DFT results

compound	space group	theory	remark	formation enthalpy [eV/atom]
NbHf2TiO8	C222	r2SCAN+D3(BJ)	doubtful: it includes the strain energy of another functional's geometry	-3.39
Cs2Sc2Bi2S	I4/mmm	rVV10	-	-1.03
MnMoGe	P-62m	mBEEF	doubtful: it includes the strain energy of another functional's geometry	-0.04
Al2CF2	R-3m	vdW-DF-cx	doubtful: it includes the strain energy of another functional's geometry	-1.77
Au2YAl	Fm-3m	RPA@r2SCAN	doubtful: it includes the strain energy of another functional's geometry	-0.70
TiRuBi2O6	C2/m	PBEsol	-	-1.52
CrPtPdNi	P2/m	r2SCAN+rVV10	not the ground state; doubtful: it includes the strain energy of another functional's geometry	-0.04
NiFe7	Fm-3m	PBEsol	not the ground state; doubtful	0.06